## wurtzite AlN alloyed with Sc at 37.5% of the cation sites, stress-free, Al30Sc18N48 SQS supercell, one configuration
DFT (LDA) results
remark: the same calculation in r2SCAN+rVV10 missed its lab check
electromechanical coupling coefficient k_t²: 30.3 %

## MIM capacitor with TiN(001) electrodes, amorphous HfO2 and amorphous SiO2 dielectrics and 1.7 added O per nm², Ti atom (bonded to 6 N at 1.89 to 2.28 Å; bonded to the added N; in the electrode's outer plane against the amorphous HfO2) at N on O's site (2.0 Å into the amorphous HfO2 from the electrode's outer plane) in a stack
DFT (r2SCAN) results
remark: one small model of the interface
Bader charge on Ti in the ground state: 1.99 e

## gas-phase dissociative electron attachment e⁻ + InCl2(SMe) → InCl(SMe)⁻ + Cl
B2GP-PLYP-D3(BJ)//ωB97X-D3(BJ) results
remark: not checked against measurements
thermodynamic threshold (T = 0 K): 0.87 eV

## adlayer of atomic O on Ni-terminated δ-Ni2Si(100) (axes b < a < c), in-plane cell area 1.05 nm²
RPBE//rev-vdW-DF2 results
remark: not checked against measurements; the surface itself rearranges
ΔE_f per adsorbate at 7.6 nm^-2 vs. O2(g), mean: -2.06 eV
ΔE_f per adsorbate at 9.6 nm^-2 vs. O2(g), mean: -2.00 eV

## I adsorbed on clean Cu(111), coverage 9.1 nm⁻², reaction HI(g) → I(surface) + 1/2 H2(g), surface area of 0.66 nm² per cell
r²SCAN+rVV10 results
remark: this method missed its lab check; a rebuilt layer, which a real surface needn't reach
mean differential reaction energy over the range from zero to this coverage: -1.29 eV

## β-Ga2O3 in C2/m, interstitial O next to interstitial O, charge -1, spin 1/2, about Ci symmetry, nucleus: Ga with 4 O at 1.84 to 1.88 Å, 2.48 Å from the atom with the most spin, mean of 2 alike
DD-PBE0 on HSE06 geometries results
remark: this charge is never the stable one
C_Q(⁶⁹Ga): -14.3 MHz
net unpaired spin inside the atomic Voronoi polyhedron: 0.000 electrons

## non-crystalline SiO2 with 4.1 surface OH groups per square nanometer, reaction OH* + aniline → NHPh* + H2O, A = 1.45 nm² per cell
rev-vdW-DF2//r²SCAN+rVV10 results
remark: not checked against measurements; one patch of a glass that a learned potential made; the slab has a lower form
reaction energy between isolated reactants and isolated products: 0.47 eV

## amorphous Y2Si2O7, reaction Y-O + H2O → Y-OH + H-O of one molecule with one Y-O bond, at one 2.37 Å bond picked as typical, with the attacked Y bonded to 7 O, and the leaving O to 1 Si and 2 Y at angles of 87° and 129° to the bond
PBE0-D3(BJ) on r²SCAN+rVV10 geometries results
remark: the same calculation in r2SCAN+rVV10 missed its lab check on reaction energies; a learned potential made the glass; other bonds change too; the search is unsure in glasses with a metal; the attacked bond doesn't fully break
Δ_rE relative to the infinitely separated molecule and glass, negative if exoergic: 0.04 eV

## the gas-phase dissociative electron attachment e⁻ + CoH(CO)2 → Co(CO)2 + H⁻
PBE0-D3(BJ)//ωB97X-D3(BJ) results
remark: not checked against measurements; the double hybrid and the other functionals disagree
thermodynamic threshold (T = 0 K): 1.57 eV

## bixbyite indium sesquioxide, Cu dopant on an In site, charge +1, spin 3/2, on the In site with 6 O at a mean 2.18 Å, about C1 symmetry, nucleus: Cu with 6 O at 1.99 to 2.08 Å, part of the defect and with the most spin
PBEsol on HSE06 geometries results
remark: not checked against measurements; the ground state is unsure; not a gapped ground state in this method
⁶³Cu NQCC (eQV_zz/h): 4.37 MHz

## gaseous HfBr4, name: hafnium tetrabromide
ωB97M-V//ωB97X-D3(BJ) results
energy of the relaxed cation relative to the cation at the neutral geometry: -0.52 eV
E(anion, optimized) − E(anion, neutral geometry): -0.47 eV

## an isolated pair of neutral Fe atoms, lowest electronic state found, classical scattering by the repulsive part of the potential, by centre-of-mass energy
scalar-relativistic LDA results
remark: not checked against measurements
diffusion cross section at 100 eV: 2.85 Å²
diffusion cross section at 300 eV: 1.83 Å²
diffusion cross section at 1000 eV: 1.01 Å²
diffusion cross section at 3000 eV: 0.539 Å²